First-principles data

B3LYP-D4/C-PCM with 12 explicit outer waters run on aqueous [Bi(C2H3O2)(OH)(H2O)4]⁺, pentagonal pyramidal, singlet, ligand bound by 1 carboxyl O; ligand, in any protonation state: acetate finished: average distance from bismuth to the coordinated carboxyl oxygen = 2.488 Å, average Bi–OH bond length = 2.130 Å, average Bi–O distance to the coordinated water molecules = 2.522 Å, number of hydrogen bonds donated to outer-sphere water molecules = 8, count of accepted hydrogen bonds from outer-sphere water = 4